Compound  Symmetry  System  Theory  Total magnetic moment per cell [μB]  Largest on-site spin moment [μB]
W3MoO12  P4  N substituting for O (site 6 of 6), 1 in 24  GGA-PBE  1  0.417
MgZn3O4  Amm2  N substituting for O (next to 1 Mg and 3 Zn), 1 in 16  PBE+D4  1  0.508